- Ag2 Cu1 Pd1 (F$\bar{4}$3m, cubic): r²SCAN E$_f$ 0.01 eV/atom
- La1 Zr8 (I4/mmm, tetragonal): r²SCAN electronic density of states at the Fermi level N(E$_F$) 1.42 per eV per atom
- B1 C5 Cl2 Mn1 O5 (Fdd2, orthorhombic): r²SCAN+U+rVV10 second-order elastic constant C$_{44}$ 0.5 GPa, second-order elastic constant C$_{55}$ 3.6 GPa, second-order elastic constant C$_{66}$ 4.3 GPa
- Al13 La16 (P$\bar{6}$2m, hexagonal): r²SCAN average La Bader charge 0.93 e, average Al Bader charge -1.14 e
- CsAuAmSe3 (Cmcm): r²SCAN+rVV10 orbital-resolved DOS at E$_F$ for Au 5d (eV⁻¹ per Au atom) 0.19, orbital-resolved DOS at E$_F$ for Am 6d (eV⁻¹ per Am atom) 0.070, orbital-resolved DOS at E$_F$ for Am 5f (eV⁻¹ per Am atom) 1.02, orbital-resolved DOS at E$_F$ for Se 4p (eV⁻¹ per Se atom) 0.32
- SrGeTeO6 (P-31c): r²SCAN shifted to the HSE06 gap real part of the refractive index at 589 nm with the electric field perpendicular to c 1.82, refractive index for 589 nm light polarised parallel to the c-axis 1.77
- Co2 Ga3 Zr1 (Cmcm, orthorhombic): r²SCAN plasma energy ħω_p 2.44 eV, RMS Fermi velocity 2.64 ×10⁵ m/s, electrical resistivity times electron MFP 23.9 ×10⁻¹⁶ Ω m², minimum plasma frequency 2.29 eV, maximum plasma frequency 2.58 eV, ρλ product along the best axis 20.8 ×10⁻¹⁶ Ω m²
- Lu2OsAg (Fm-3m): r²SCAN theoretical energy band gap 0.00 eV
- Cu1 Na1 Se2 (Pnnm, orthorhombic): r²SCAN average volume of sodium atoms by Bader partitioning 9.7 Å^3, average volume of copper atoms by Bader partitioning 13.9 Å^3, average volume of selenium atoms by Bader partitioning 33.4 Å^3
- CaMg3Pd (Pnma): r²SCAN unscreened Drude plasma frequency ħω_p 4.53 eV, unscreened plasma energy (minimum over polarisation directions) 4.01 eV, first (lowest) plasmon energy 9.96 eV, −ε$_1$/ε$_2$ at 633 nm 2.7, opaque-surface solar absorptance α$_{sol}$ 18 %, fraction of daylight transmitted by a 10-nm-thick film 47 %
- Fe2 In5 Zr4 (P2/m, monoclinic): r²SCAN volume 20.6 Å³/atom
- Ga1 Sc5 Te4 (I4/m, tetragonal): r²SCAN second-order elastic constant C$_{16}$ 10.6 GPa